Task: estimate the HSEsol result for a sheet of Bi2Sb2Se3Te3 (Pm) (1 layer) (remark: doubtful).
Answer: VBM depth below vacuum 6.06 eV

Task: estimate the LDA result for the ordered Sn₀.₅Si₀.₅C (112̄0) surface (R3m) (5.0 Å thick film).
Answer: VBM depth below vacuum 5.03 eV

Q: What does LDA give for the CsRbGeF₆ (110) surface (F4̄3m) (9.5 Å thick film)?
A: The VBM depth below vacuum is 8.42 eV.

Task: estimate the PBEsol result for the (100) surface of CoNbO4 (C2/m) (11.5 Å film) (remark: doubtful: the cells may differ in a second way, such as a distortion that only some of them made, so their differences needn't come from the stated change).
Answer: VBM depth below vacuum 6.86 eV